First-principles data

With r2SCAN+rVV10, we obtain for the (100) surface of Ti2Te3 (space group P2_1/m) (Te-terminated, with Ti beneath) a tensile surface stress averaged over directions of 0.1 N/m.
With DFT (r2SCAN), we obtain for the (103) surface of ErCo2Si2 (space group I4/mmm) (Co-terminated, with Si beneath) a tensile surface stress averaged over directions of -0.1 N/m.
Calculations on the (112) surface of Ni2MnGa (space group I4/mmm) (Ni2MnGa-terminated, with Ni2MnGa beneath) with DFT (r2SCAN) yield a tensile surface stress averaged over directions of 2.8 N/m.
With DFT (r2SCAN), we obtain for the (011) surface of Ca2Pt2Ag (space group Immm) (terminated by a half-occupied layer of Ag, with Pt beneath) a tensile surface stress averaged over directions of 0.8 N/m.
Calculations on the (11-21) surface of W2C (space group P-31m) (ending in half a plane of C over 3 W) with DFT (r2SCAN) yield a tensile surface stress averaged over directions of 2.5 N/m.
With DFT (r2SCAN), we obtain for the (102) surface of LaRhAl6 (space group P4/mmm) (Al-terminated, with 2 Al beneath) a tensile surface stress averaged over directions of -0.1 N/m.
Calculations on the (101) surface of MgPtAl (space group Pnma) (MgPt-terminated, with Mg beneath) with DFT (r2SCAN) yield a tensile surface stress averaged over directions of 1.0 N/m.
With DFT (r2SCAN), we obtain for the (01-12) surface of Ba3W2O9 (space group R-3c) (O-terminated, with BaO beneath) a tensile surface stress averaged over directions of 1.3 N/m.
With DFT (r2SCAN), we obtain for the (100) surface of LaNiCuSi2 (space group P4/nmm) (LaNiCuSi2-terminated, with LaNiCuSi2 beneath) a tensile surface stress averaged over directions of 2.2 N/m.
Calculations on the (111) surface of SbSe2 (space group C2/m) (Se-terminated, with Se and Sb beneath) with r2SCAN+rVV10 yield a tensile surface stress averaged over directions of -0.2 N/m.
With DFT (r2SCAN), we obtain for the (101) surface of Pr2BiO2 (space group I4/mmm) (ending in half a plane of Bi over O) a tensile surface stress averaged over directions of 0.5 N/m.
Calculations on the (100) surface of Pd3Pt2Ag (space group P4/mmm) (terminated by a half-occupied layer of Pt2Ag, with 3 Pd beneath) with DFT (r2SCAN) yield a tensile surface stress averaged over directions of 1.4 N/m.
With DFT (r2SCAN), we obtain for the (01-11) surface of Li3DySb2 (space group P-3m1) (ending in half a plane of Li over Li and Sb) a tensile surface stress averaged over directions of 0.5 N/m.
With DFT (r2SCAN), we obtain for the (201) surface of lautite (CuAsS) (Cu-terminated, with As beneath) a tensile surface stress averaged over directions of 0.4 N/m.
Calculations on the (31-1) surface of Ni2VSn (space group C2/m) (Ni2VSn-terminated, with Ni2VSn beneath) with DFT (r2SCAN) yield a tensile surface stress averaged over directions of 2.8 N/m.
With r2SCAN+rVV10, we obtain for the (0001) surface of SrGa2Sb2 (space group R-3m) (ending in Ga over Sb) a tensile surface stress averaged over directions of -0.2 N/m.
Calculations on the (111) surface of FeAl2 (space group Fddd) (Al-terminated, with Al and Fe beneath) with DFT (r2SCAN) yield a tensile surface stress averaged over directions of 3.3 N/m.
With DFT (r2SCAN), we obtain for the (110) surface of Zr4NbC4 (space group I4/m) (terminated by a half-occupied layer of Nb, with ZrC beneath) a tensile surface stress averaged over directions of 0.6 N/m.
Calculations on the (001) surface of YZrSb (space group I4/mmm) (Y-terminated, with Sb beneath) with r2SCAN+rVV10 yield a tensile surface stress averaged over directions of -0.6 N/m.
Calculations on the (010) surface of PtIn (space group C2/m) (ending in PtIn over PtIn) with DFT (r2SCAN) yield a tensile surface stress averaged over directions of 2.4 N/m.
With DFT (r2SCAN), we obtain for the (20-1) surface of Cr2VTe4 (space group C2/m) (Te-terminated, with Cr, Te and V beneath) a tensile surface stress averaged over directions of 1.0 N/m.
Calculations on the (110) surface of ScMn2 (space group Cmcm) (Sc2Mn-terminated, with 2 Mn beneath) with DFT (r2SCAN) yield a tensile surface stress averaged over directions of 0.1 N/m.
Calculations on the (100) surface of Sc7GeS5 (space group Cmcm) (Sc7GeS5-terminated, with Sc7GeS5 beneath) with DFT (r2SCAN) yield a tensile surface stress averaged over directions of 0.3 N/m.
Calculations on the (40-1) surface of Nb2PdSe6 (space group C2/m) (Se-terminated, with Se, Nb, Se and Pd beneath) with r2SCAN+rVV10 yield a tensile surface stress averaged over directions of 0.5 N/m.
With DFT (r2SCAN), we obtain for the (10-2) surface of La3SbO3 (space group C2/m) (terminated by 2 O, with LaO beneath) a tensile surface stress averaged over directions of 1.1 N/m.
Calculations on the (100) surface of Y4GeO8 (space group Pnma) (terminated by 2 O, with Y and Ge beneath) with DFT (r2SCAN) yield a tensile surface stress averaged over directions of -0.6 N/m.
Calculations on the (111) surface of Heusler Co2MnSb (terminated by a half-occupied layer of Mn, with Co beneath) with DFT (r2SCAN) yield a tensile surface stress averaged over directions of 0.2 N/m.
Calculations on the (100) surface of A15 Nb3Au (terminated by a half-occupied layer of Nb, with Nb2Au beneath) with DFT (r2SCAN) yield a tensile surface stress averaged over directions of 2.5 N/m.
Calculations on the (11-20) surface of wurtzite cadmium(II) selenide (CdSe-terminated, with CdSe beneath) with r2SCAN+rVV10 yield a tensile surface stress averaged over directions of 0.3 N/m.
Calculations on the (01-1) surface of LaAg(SeO4)2 (space group P-1) (O-terminated, with a half-occupied layer of O, LaSe and O beneath) with DFT (r2SCAN) yield a tensile surface stress averaged over directions of 0.9 N/m.
Calculations on the (101) surface of TmFe2Si2 (space group I4/mmm) (terminated by a half-occupied layer of Tm, with Fe beneath) with DFT (r2SCAN) yield a tensile surface stress averaged over directions of -0.1 N/m.
Calculations on the (001) surface of LaTi2Ir2 (space group I4/mmm) (terminated by a half-occupied layer of La, with Ir beneath) with DFT (r2SCAN) yield a tensile surface stress averaged over directions of 1.0 N/m.